Relaxed structures from a DFT study of Mn substituting for Si at the coincidence interface of Si-terminated NiSi2(111) with Ti-terminated TiN(111)

They can include metastable forms and reference structures, such as a clean host or a free molecule. Learned potentials proposed many of the starting structures, and made any amorphous part.

A periodic cell (MnN36Ni35Si69Ti48, net moment 0.5 μB), relaxed in r2SCAN with the first 45 atoms held:
189
Lattice="9.52 3.2978 0 -7.616 6.5957 0 0 0 25.4853" pbc="T T T"
N 3.16 1.16 19.832
N 0.298 1.735 19.925
N 5.089 3.35 19.925
N -3.524 4.99 19.925
N -2.553 2.259 19.969
N 7.909 2.808 19.999
N 2.236 3.923 19.963
N -0.642 4.45 19.999
N -6.387 5.575 19.963
N 4.115 6.116 19.999
N 1.256 6.656 20.042
N -1.602 7.174 19.963
Ti 4.713 1.685 20.968
Ti 1.928 2.243 20.968
Ti -4.779 6.147 20.968
Ti -0.06 0.109 21.111
Ti 3.859 4.474 21.111
Ti -1.936 5.493 21.111
Ti -0.968 2.774 21.222
Ti -3.791 3.374 21.222
Ti 6.621 3.927 21.222
Ti 0.981 4.978 21.207
Ti 2.846 7.258 21.207
Ti -0.061 7.733 21.207
Si 1.123 2.339 23.24
Si 5.199 2.334 23.24
Si -4.46 5.403 23.24
Si 2.999 5.609 23.225
Si -0.523 5.67 23.225
Si 1.291 8.69 23.225
Si -2.553 2.259 23.274
Ni 3.16 1.16 23.7
Ni -0.689 1.115 23.899
Ni -2.493 4.446 23.899
Ni 5.044 4.515 23.899
Ni 1.221 4.475 24.158
Ni 3.162 7.718 24.158
Ni -0.617 7.777 24.158
Si -0.659 3.339 24.746
Si 3.171 3.349 24.654
Si 6.956 3.378 24.746
Si -6.358 6.672 24.654
Si -2.567 6.651 24.654
Si 5.086 6.657 24.746
Si 1.256 6.656 24.872
Si 3.15 1.182 0.654
Si -0.661 1.172 0.76
Si -2.555 4.478 0.76
Si 5.051 4.485 0.763
Si 1.243 4.489 0.913
Si -0.653 7.78 0.91
Si 3.145 7.777 0.912
Ni -0.687 3.354 1.607
Ni 3.181 3.361 1.562
Ni 6.95 3.419 1.612
Ni -6.365 6.723 1.566
Ni -2.603 6.665 1.557
Ni 5.086 6.672 1.614
Ni 1.243 6.689 1.722
Si -2.566 2.288 2.437
Si 1.255 2.303 2.372
Si 5.057 2.271 2.364
Si -4.485 5.589 2.372
Si -0.688 5.573 2.367
Si 3.167 5.571 2.383
Si 1.249 8.915 2.393
Si -0.68 3.388 3.942
Si 3.165 3.392 3.912
Si -6.372 6.735 3.921
Si -2.598 6.691 3.907
Si 6.946 3.424 3.951
Si 1.233 6.716 4.001
Si 5.055 6.698 3.952
Ni 1.25 2.342 4.71
Ni 5.062 2.285 4.697
Ni -4.5 5.603 4.713
Ni -0.692 5.596 4.687
Ni 3.144 5.597 4.713
Ni 1.243 8.939 4.731
Ni -2.578 2.309 4.793
Si -0.639 1.235 5.524
Si 3.141 1.217 5.506
Si -2.593 4.53 5.524
Si 1.228 4.529 5.53
Si 5.024 4.48 5.503
Si -0.659 7.804 5.511
Si 3.134 7.804 5.516
Si -0.693 5.649 6.982
Si -2.586 2.33 7.111
Si 5.024 2.298 7.064
Si 1.247 2.356 7.073
Si 3.112 5.622 7.069
Si -4.484 5.658 7.083
Si 1.259 8.939 7.087
Ni -0.628 1.234 7.84
Ni 3.116 1.248 7.795
Ni -2.609 4.548 7.832
Ni 4.974 4.499 7.801
Ni 3.135 7.834 7.83
Ni -0.648 7.857 7.822
Ni 1.251 4.546 7.858
Si 6.927 3.441 8.514
Si 5.032 6.723 8.549
Si -0.677 3.394 8.61
Si 1.285 6.78 8.692
Si 3.066 3.347 8.786
Si -6.308 6.748 8.753
Si -2.693 6.855 8.796
Mn -0.685 5.659 9.276
Si 4.946 4.49 10.117
Si -0.642 1.286 10.161
Si -2.607 4.574 10.218
Si 3.068 7.824 10.204
Si 1.216 4.552 10.297
Si -0.676 7.884 10.259
Ni 6.962 3.552 10.73
Ni 4.979 6.648 10.787
Ni -0.752 3.544 10.932
Ni -6.421 6.647 11.107
Ni -2.499 6.822 11.127
Ni 1.181 6.751 11.091
Ni 3.048 3.424 11.16
Si 0.912 2.343 11.724
Si -2.596 2.365 11.684
Si 5.207 2.591 11.686
Si -4.29 5.351 11.704
Si 3.102 5.643 11.675
Si 1.094 8.969 11.699
Si 3.127 1.188 11.78
Ti 0.982 4.979 13.629
Ti -3.879 3.369 13.728
Ti 6.671 3.87 13.693
Ti -1.921 5.522 13.694
Ti 2.792 7.204 13.716
Ti -0.002 7.73 13.737
Ti 0.019 0.082 13.84
Ti -0.932 2.826 13.753
Ti 3.798 4.419 13.804
Ti 4.74 1.652 13.88
Ti 1.945 2.247 13.91
Ti -4.806 6.143 13.909
N -1.284 1.166 14.917
N 6.36 2.241 14.943
N -2.25 3.895 14.892
N 5.396 4.995 14.903
N 2.524 5.557 14.937
N -0.321 6.064 14.862
N 1.557 0.629 15.044
N 3.518 2.809 15.017
N 0.63 3.376 14.962
N -5.123 4.443 14.955
N -3.171 6.592 14.977
N 1.553 8.3 14.954
Ti -2.553 2.253 16.14
Ti -0.644 4.463 16.136
Ti 3.171 1.153 16.22
Ti 0.285 1.713 16.202
Ti 7.91 2.802 16.167
Ti 5.091 3.362 16.179
Ti 2.21 3.919 16.19
Ti -3.493 4.978 16.171
Ti -6.374 5.537 16.2
Ti 4.118 6.108 16.164
Ti 1.243 6.641 16.155
Ti -1.581 7.178 16.163
N 4.779 1.706 17.442
N 1.882 2.272 17.449
N 3.806 4.475 17.449
N -1.899 5.533 17.442
N -4.777 6.079 17.447
N -0.039 0.052 17.459
N -0.977 2.814 17.453
N -3.82 3.344 17.452
N 6.659 3.914 17.456
N 0.939 5.012 17.451
N 2.827 7.194 17.456
N -0.005 7.74 17.452
Ti 1.558 0.605 18.686
Ti -1.288 1.155 18.744
Ti 6.364 2.256 18.729
Ti 3.483 2.824 18.685
Ti 0.605 3.384 18.73
Ti -2.231 3.905 18.734
Ti -5.104 4.429 18.733
Ti 5.38 5.01 18.739
Ti -3.17 6.641 18.679
Ti 2.519 5.566 18.759
Ti -0.32 6.104 18.757
Ti 1.568 8.292 18.763

A periodic cell (MnN36Ni35Si69Ti48, net moment 3.6 μB), relaxed in r2SCAN with the first 45 atoms held:
189
Lattice="9.52 3.2978 0 -7.616 6.5957 0 0 0 25.4853" pbc="T T T"
N 3.16 1.16 19.832
N 0.298 1.735 19.925
N 5.089 3.35 19.925
N -3.524 4.99 19.925
N -2.553 2.259 19.969
N 7.909 2.808 19.999
N 2.236 3.923 19.963
N -0.642 4.45 19.999
N -6.387 5.575 19.963
N 4.115 6.116 19.999
N 1.256 6.656 20.042
N -1.602 7.174 19.963
Ti 4.713 1.685 20.968
Ti 1.928 2.243 20.968
Ti -4.779 6.147 20.968
Ti -0.06 0.109 21.111
Ti 3.859 4.474 21.111
Ti -1.936 5.493 21.111
Ti -0.968 2.774 21.222
Ti -3.791 3.374 21.222
Ti 6.621 3.927 21.222
Ti 0.981 4.978 21.207
Ti 2.846 7.258 21.207
Ti -0.061 7.733 21.207
Si 1.123 2.339 23.24
Si 5.199 2.334 23.24
Si -4.46 5.403 23.24
Si 2.999 5.609 23.225
Si -0.523 5.67 23.225
Si 1.291 8.69 23.225
Si -2.553 2.259 23.274
Ni 3.16 1.16 23.7
Ni -0.689 1.115 23.899
Ni -2.493 4.446 23.899
Ni 5.044 4.515 23.899
Ni 1.221 4.475 24.158
Ni 3.162 7.718 24.158
Ni -0.617 7.777 24.158
Si -0.659 3.339 24.746
Si 3.171 3.349 24.654
Si 6.956 3.378 24.746
Si -6.358 6.672 24.654
Si -2.567 6.651 24.654
Si 5.086 6.657 24.746
Si 1.256 6.656 24.872
Si 3.16 1.16 0.647
Si -0.653 1.151 0.755
Si -2.542 4.458 0.754
Si 5.058 4.466 0.754
Si 1.254 4.463 0.907
Si -0.643 7.754 0.906
Si 3.156 7.752 0.907
Ni -0.674 3.328 1.598
Ni 3.194 3.332 1.551
Ni 6.955 3.395 1.599
Ni -2.591 6.64 1.552
Ni 5.102 6.649 1.598
Ni -6.354 6.699 1.552
Ni 1.256 6.656 1.706
Si 5.07 2.24 2.355
Si -2.552 2.259 2.421
Si 1.269 2.273 2.355
Si -0.672 5.542 2.361
Si 3.186 5.542 2.361
Si -4.474 5.561 2.355
Si 1.257 8.884 2.362
Si -0.657 3.341 3.929
Si 3.189 3.344 3.897
Si 6.96 3.375 3.931
Si -2.577 6.639 3.897
Si -6.36 6.687 3.898
Si 5.085 6.655 3.929
Si 1.257 6.656 3.978
Ni 5.084 2.228 4.688
Ni 1.275 2.29 4.688
Ni -0.665 5.54 4.678
Ni 3.184 5.549 4.678
Ni -4.491 5.556 4.687
Ni 1.252 8.878 4.679
Ni -2.551 2.259 4.775
Si -0.613 1.168 5.481
Si 3.161 1.159 5.488
Si 5.056 4.423 5.481
Si -2.575 4.483 5.481
Si 1.267 4.478 5.481
Si -0.634 7.737 5.481
Si 3.139 7.754 5.482
Si 5.059 2.216 7.046
Si 1.297 2.275 7.045
Si -4.488 5.584 7.045
Si -0.655 5.555 7.022
Si 3.167 5.551 7.023
Si 1.26 8.863 7.024
Si -2.552 2.259 7.085
Ni -0.592 1.148 7.782
Ni 3.16 1.16 7.781
Ni 5.026 4.416 7.783
Ni -2.566 4.513 7.782
Ni 1.288 4.499 7.797
Ni -0.627 7.708 7.797
Ni 3.111 7.762 7.798
Si 6.972 3.34 8.465
Si -0.633 3.371 8.464
Si 5.048 6.664 8.463
Si -6.275 6.685 8.749
Si 1.257 6.657 8.676
Si 3.141 3.271 8.75
Si -2.619 6.718 8.75
Si -0.616 1.156 10.121
Si 5.046 4.433 10.121
Si -2.563 4.487 10.12
Si 1.298 4.483 10.152
Si -0.645 7.707 10.153
Si 3.12 7.779 10.153
Ni 7.027 3.308 10.673
Ni -0.633 3.435 10.672
Ni 4.993 6.632 10.671
Ni 3.079 3.392 11.121
Ni -6.347 6.571 11.121
Ni -2.481 6.712 11.121
Ni 1.259 6.656 11.065
Mn -2.55 2.26 11.613
Si 0.902 2.237 11.699
Si 5.221 2.578 11.698
Si -4.258 5.263 11.698
Si -0.629 5.493 11.661
Si 3.213 5.608 11.663
Si 1.192 8.872 11.661
Si 3.161 1.16 11.769
Ti -0.925 2.849 13.733
Ti -3.878 3.375 13.732
Ti 6.662 3.853 13.733
Ti 0.973 5.043 13.711
Ti 2.792 7.22 13.713
Ti 0 7.707 13.71
Ti 0.003 0.088 13.812
Ti 3.806 4.431 13.813
Ti -1.949 5.559 13.81
Ti 4.729 1.663 13.892
Ti 1.939 2.269 13.891
Ti -4.808 6.146 13.891
N -1.285 1.18 14.915
N -2.253 3.898 14.914
N 5.398 4.998 14.915
N 1.55 0.638 15.02
N 6.356 2.241 14.954
N 3.512 2.814 15.02
N 0.625 3.388 14.956
N -5.12 4.447 14.955
N 2.536 5.574 14.953
N -0.323 6.088 14.953
N -3.201 6.623 15.019
N 1.551 8.308 14.953
Ti -2.553 2.26 16.141
Ti 3.159 1.16 16.218
Ti 0.282 1.719 16.193
Ti 7.912 2.807 16.17
Ti 5.082 3.372 16.193
Ti 2.206 3.923 16.193
Ti -0.645 4.453 16.17
Ti -3.503 4.984 16.192
Ti -6.373 5.549 16.193
Ti 4.113 6.113 16.171
Ti 1.255 6.656 16.184
Ti -1.587 7.2 16.192
N -0.039 0.058 17.456
N 4.769 1.712 17.451
N 1.877 2.278 17.451
N -0.977 2.813 17.459
N -3.821 3.347 17.459
N 6.659 3.916 17.459
N 3.803 4.481 17.456
N 0.941 5.019 17.462
N -1.903 5.537 17.455
N -4.783 6.086 17.451
N 2.83 7.204 17.463
N -0.006 7.747 17.462
Ti 1.555 0.607 18.686
Ti -1.287 1.158 18.742
Ti 6.364 2.259 18.736
Ti 3.483 2.826 18.686
Ti 0.606 3.385 18.735
Ti -2.232 3.905 18.742
Ti -5.107 4.431 18.735
Ti 5.381 5.012 18.743
Ti -3.175 6.642 18.686
Ti 2.52 5.567 18.765
Ti -0.321 6.106 18.764
Ti 1.567 8.296 18.765

A periodic cell (MnN36Ni35Si69Ti48, net moment 3.9 μB), relaxed in r2SCAN with the first 45 atoms held:
189
Lattice="9.52 3.2978 0 -7.616 6.5957 0 0 0 25.4853" pbc="T T T"
N 3.16 1.16 19.832
N 0.298 1.735 19.925
N 5.089 3.35 19.925
N -3.524 4.99 19.925
N -2.553 2.259 19.969
N 7.909 2.808 19.999
N 2.236 3.923 19.963
N -0.642 4.45 19.999
N -6.387 5.575 19.963
N 4.115 6.116 19.999
N 1.256 6.656 20.042
N -1.602 7.174 19.963
Ti 4.713 1.685 20.968
Ti 1.928 2.243 20.968
Ti -4.779 6.147 20.968
Ti -0.06 0.109 21.111
Ti 3.859 4.474 21.111
Ti -1.936 5.493 21.111
Ti -0.968 2.774 21.222
Ti -3.791 3.374 21.222
Ti 6.621 3.927 21.222
Ti 0.981 4.978 21.207
Ti 2.846 7.258 21.207
Ti -0.061 7.733 21.207
Si 1.123 2.339 23.24
Si 5.199 2.334 23.24
Si -4.46 5.403 23.24
Si 2.999 5.609 23.225
Si -0.523 5.67 23.225
Si 1.291 8.69 23.225
Si -2.553 2.259 23.274
Ni 3.16 1.16 23.7
Ni -0.689 1.115 23.899
Ni -2.493 4.446 23.899
Ni 5.044 4.515 23.899
Ni 1.221 4.475 24.158
Ni 3.162 7.718 24.158
Ni -0.617 7.777 24.158
Si -0.659 3.339 24.746
Si 3.171 3.349 24.654
Si 6.956 3.378 24.746
Si -6.358 6.672 24.654
Si -2.567 6.651 24.654
Si 5.086 6.657 24.746
Si 1.256 6.656 24.872
Si 3.162 1.174 0.653
Si -0.651 1.168 0.76
Si -2.546 4.472 0.759
Si 5.062 4.481 0.758
Si 1.256 4.48 0.91
Si -0.642 7.769 0.909
Si 3.153 7.772 0.908
Ni -0.674 3.351 1.601
Ni 3.199 3.353 1.555
Ni 6.96 3.41 1.605
Ni -6.353 6.718 1.561
Ni -2.59 6.655 1.559
Ni 5.093 6.668 1.602
Ni 1.257 6.674 1.712
Si -2.555 2.283 2.415
Si 1.272 2.298 2.356
Si 5.073 2.26 2.362
Si -4.473 5.581 2.366
Si -0.67 5.565 2.375
Si 3.182 5.561 2.378
Si 1.261 8.901 2.374
Si -0.657 3.383 3.934
Si 3.196 3.378 3.904
Si 6.969 3.409 3.941
Si -6.354 6.723 3.912
Si -2.573 6.674 3.91
Si 5.072 6.691 3.938
Si 1.257 6.69 3.99
Ni 1.279 2.337 4.683
Ni 5.093 2.264 4.698
Ni -4.485 5.592 4.705
Ni -0.662 5.584 4.699
Ni 3.172 5.579 4.708
Ni 1.263 8.909 4.696
Ni -2.561 2.305 4.756
Si -0.616 1.217 5.467
Si 3.163 1.205 5.494
Si -2.568 4.521 5.498
Si 1.254 4.512 5.521
Si 5.061 4.465 5.486
Si -0.624 7.782 5.513
Si 3.148 7.79 5.509
Si -2.547 2.317 7.072
Si 1.287 2.331 7.052
Si 5.077 2.276 7.062
Si -4.482 5.639 7.069
Si -0.648 5.611 7.056
Si 3.153 5.587 7.058
Si 1.286 8.922 7.057
Ni -0.604 1.225 7.725
Ni 3.163 1.219 7.777
Ni 5.034 4.468 7.779
Ni -2.547 4.565 7.797
Ni -0.608 7.785 7.835
Ni 3.146 7.798 7.83
Ni 1.258 4.543 7.853
Si 7.016 3.441 8.536
Si 5.083 6.699 8.485
Si -0.643 3.392 8.612
Si 3.114 3.324 8.741
Si 1.276 6.726 8.693
Si -2.616 6.79 8.735
Si -6.287 6.75 8.787
Si 4.974 4.464 10.084
Si -2.558 4.602 10.101
Mn -0.59 1.192 10.202
Si 1.244 4.575 10.199
Si -0.645 7.81 10.174
Si 3.202 7.808 10.178
Ni 5.126 6.629 10.704
Ni 6.884 3.408 10.759
Ni -0.717 3.593 10.886
Ni 3.025 3.475 11.112
Ni -2.505 6.789 11.107
Ni 1.32 6.767 11.065
Ni -6.257 6.53 11.248
Si -2.541 2.285 11.628
Si 0.95 2.306 11.684
Si 5.117 2.655 11.741
Si -4.268 5.308 11.688
Si -0.6 5.713 11.655
Si 3.278 5.676 11.68
Si 1.132 8.977 11.656
Si 3.167 1.225 11.807
Ti -0.932 2.823 13.716
Ti 6.664 3.853 13.695
Ti 0.955 5.02 13.673
Ti 5.643 6.65 13.684
Ti 2.791 7.216 13.727
Ti 0.001 7.703 13.71
Ti 0.014 0.086 13.815
Ti 3.786 4.416 13.823
Ti -1.941 5.556 13.786
Ti 4.736 1.654 13.911
Ti 1.933 2.264 13.91
Ti -4.803 6.142 13.897
N -1.288 1.17 14.904
N 6.362 2.24 14.95
N -2.253 3.885 14.889
N -5.12 4.441 14.943
N 5.392 4.99 14.894
N 2.522 5.568 14.944
N 1.553 0.631 15.028
N 3.514 2.803 15.03
N 0.618 3.382 14.96
N -0.323 6.079 14.95
N -3.194 6.61 15.019
N 1.55 8.308 14.952
Ti -2.556 2.254 16.127
Ti 3.16 1.154 16.225
Ti 0.28 1.713 16.192
Ti 7.91 2.805 16.16
Ti 5.084 3.368 16.19
Ti 2.208 3.923 16.195
Ti -0.648 4.446 16.157
Ti -3.502 4.972 16.179
Ti -6.373 5.544 16.196
Ti 4.116 6.11 16.158
Ti 1.257 6.649 16.179
Ti -1.588 7.192 16.189
N -1.903 5.533 17.45
N -4.78 6.078 17.45
N -0.039 0.053 17.455
N 4.771 1.71 17.45
N 1.875 2.275 17.451
N -0.981 2.81 17.453
N -3.82 3.342 17.451
N 6.66 3.915 17.454
N 3.803 4.479 17.452
N 0.937 5.015 17.459
N 2.83 7.198 17.459
N -0.006 7.745 17.459
Ti 1.555 0.605 18.687
Ti -1.287 1.157 18.739
Ti 6.364 2.258 18.733
Ti 3.483 2.825 18.687
Ti 0.605 3.384 18.733
Ti -2.233 3.904 18.738
Ti -5.107 4.429 18.731
Ti 5.38 5.01 18.738
Ti -3.173 6.64 18.685
Ti 2.52 5.565 18.764
Ti -0.321 6.104 18.763
Ti 1.567 8.295 18.765

A slab (MnN36Ni35Si69Ti48, net moment 7.3 μB), relaxed in r2SCAN with the first 45 atoms held:
189
Lattice="9.52 3.2978 0 -7.616 6.5957 0 0 0 36.29" pbc="T T F"
N 3.157 1.159 12.534
N 0.295 1.735 12.628
N 5.086 3.35 12.628
N -3.527 4.989 12.628
N -2.555 2.259 12.672
N 7.907 2.807 12.701
N 2.234 3.922 12.666
N -0.645 4.449 12.701
N -6.39 5.574 12.666
N 4.113 6.116 12.701
N 1.253 6.656 12.745
N -1.605 7.173 12.666
Ti 4.711 1.685 13.67
Ti 1.925 2.243 13.67
Ti -4.781 6.147 13.67
Ti -0.062 0.108 13.814
Ti 3.856 4.473 13.814
Ti -1.939 5.492 13.814
Ti -0.971 2.774 13.925
Ti -3.793 3.373 13.925
Ti 6.619 3.927 13.925
Ti 0.979 4.978 13.91
Ti 2.844 7.257 13.91
Ti -0.063 7.733 13.91
Si 1.121 2.339 15.942
Si 5.196 2.333 15.942
Si -4.462 5.402 15.942
Si 2.997 5.608 15.928
Si -0.526 5.669 15.928
Si 1.288 8.69 15.928
Si -2.555 2.259 15.977
Ni 3.157 1.159 16.403
Ni -0.691 1.114 16.601
Ni -2.496 4.445 16.601
Ni 5.042 4.515 16.601
Ni 1.219 4.474 16.86
Ni 3.159 7.717 16.86
Ni -0.619 7.776 16.86
Si -0.662 3.339 17.449
Si 3.169 3.348 17.356
Si 6.954 3.377 17.449
Si -6.36 6.671 17.356
Si -2.569 6.651 17.356
Si 5.083 6.656 17.449
Si 1.253 6.656 17.575
Ti -0.02 0.059 6.503
Ti 4.747 1.711 6.5
Ti 1.884 2.261 6.5
Ti -0.971 2.808 6.504
Ti -3.823 3.356 6.504
Ti 6.649 3.91 6.504
Ti 3.792 4.461 6.503
Ti 0.934 5.008 6.506
Ti -1.917 5.554 6.503
Ti -4.777 6.102 6.5
Ti 2.839 7.203 6.506
Ti -0.014 7.756 6.506
N 1.566 0.609 7.653
N -1.289 1.157 7.664
N 6.33 2.256 7.66
N 3.476 2.812 7.653
N 0.62 3.358 7.66
N -2.235 3.905 7.664
N -5.095 4.458 7.66
N 5.379 5.01 7.664
N 2.523 5.561 7.663
N -0.33 6.103 7.663
N -3.187 6.652 7.653
N 1.566 8.302 7.663
Ti 3.157 1.159 8.859
Ti 0.298 1.712 8.882
Ti -2.555 2.258 8.896
Ti 7.915 2.805 8.894
Ti 5.065 3.358 8.882
Ti 2.209 3.914 8.882
Ti -0.648 4.457 8.894
Ti -3.509 5.002 8.882
Ti -6.371 5.556 8.882
Ti 4.108 6.109 8.894
Ti 1.253 6.655 8.903
Ti -1.599 7.199 8.882
N 4.754 1.71 10.138
N 1.881 2.267 10.138
N -4.78 6.096 10.138
N -0.037 0.053 10.16
N -0.97 2.806 10.169
N -3.822 3.358 10.169
N 6.646 3.91 10.169
N 3.796 4.478 10.16
N 0.943 5.013 10.172
N -1.904 5.543 10.16
N 2.831 7.208 10.172
N -0.015 7.745 10.172
Ti 1.559 0.603 11.382
Ti 6.359 2.259 11.441
Ti 3.474 2.821 11.382
Ti 0.604 3.381 11.44
Ti -5.107 4.432 11.44
Ti -3.178 6.649 11.382
Ti -1.287 1.155 11.452
Ti -2.234 3.908 11.452
Ti 5.375 5.009 11.452
Ti 2.515 5.564 11.475
Ti -0.324 6.109 11.475
Ti 1.568 8.294 11.475
Si 3.158 1.159 18.836
Si -0.652 1.15 18.946
Si -2.544 4.46 18.945
Si 5.055 4.465 18.945
Si 1.256 4.466 19.095
Si -0.644 7.75 19.095
Si 3.15 7.753 19.095
Ni 3.19 3.332 19.742
Ni -2.592 6.641 19.743
Ni -6.356 6.696 19.744
Ni -0.668 3.332 19.784
Ni 6.953 3.386 19.784
Ni 5.093 6.652 19.783
Ni 1.254 6.656 19.905
Si 5.064 2.24 20.549
Si 1.268 2.269 20.549
Si -4.474 5.561 20.549
Si -2.554 2.258 20.573
Si -0.675 5.542 20.558
Si 3.183 5.54 20.558
Si 1.255 8.883 20.559
Si -0.652 3.344 22.111
Si 3.176 3.342 22.09
Si 6.957 3.367 22.111
Si -2.574 6.648 22.091
Si -6.356 6.676 22.092
Si 5.078 6.659 22.11
Si 1.256 6.655 22.181
Ni 5.069 2.242 22.889
Ni -2.552 2.258 22.896
Ni 1.265 2.272 22.889
Ni -0.671 5.541 22.882
Ni 3.184 5.544 22.881
Ni -4.475 5.557 22.889
Ni 1.251 8.88 22.882
Si -0.642 1.173 23.681
Si 3.158 1.158 23.686
Si 5.071 4.442 23.681
Si -2.571 4.456 23.682
Si 1.262 4.465 23.667
Si -0.648 7.743 23.669
Si 3.146 7.757 23.667
Si 5.067 2.243 25.239
Si -2.555 2.258 25.163
Si 1.264 2.268 25.239
Si -0.653 5.525 25.226
Si -4.472 5.558 25.239
Si 3.186 5.566 25.224
Si 1.23 8.871 25.225
Ni -0.625 1.158 25.984
Ni 3.157 1.157 26.006
Ni 5.049 4.433 25.985
Ni -2.567 4.479 25.986
Ni 1.293 4.477 25.976
Ni -0.651 7.709 25.979
Ni 3.12 7.775 25.976
Si 6.972 3.282 26.757
Si -0.59 3.4 26.756
Si 3.177 3.361 26.817
Si -2.562 6.635 26.821
Si -6.377 6.669 26.818
Si 1.253 6.653 26.799
Si 4.994 6.684 26.758
Mn -2.554 2.257 27.447
Si 3.159 1.156 28.388
Si 1.264 4.462 28.362
Si -0.648 7.739 28.365
Si 3.146 7.756 28.361
Si -0.643 1.158 28.471
Si 5.061 4.448 28.475
Si -2.559 4.459 28.477
Ni 6.972 3.303 28.995
Ni -0.607 3.386 28.994
Ni 5.013 6.674 28.995
Ni 3.128 3.341 29.085
Ni -6.336 6.632 29.086
Ni -2.55 6.686 29.091
Ni 1.254 6.652 29.091
Si 1.225 2.262 29.785
Si 5.083 2.279 29.791
Si -4.45 5.524 29.787
Si -0.656 5.53 29.783
Si 3.18 5.559 29.778
Si 1.236 8.866 29.779
